Task: estimate the r2SCAN meta-GGA result for a complex of a N substitutional on As and a Cu substitutional on Ga in GaAs (q = -2).
Answer: average Bader charge of 3 Ga atoms 2.5 Å from the defect center 0.91 e, average Bader charge of 3 As atoms 3.1 Å from the defect center -0.60 e, average Bader charge of 5 As atoms 4.0 Å from the defect center -0.68 e, average Bader charge of 5 Ga atoms 4.3 Å from the defect center 0.64 e and average Bader charge of 3 As atoms 4.7 Å from the defect center -0.69 e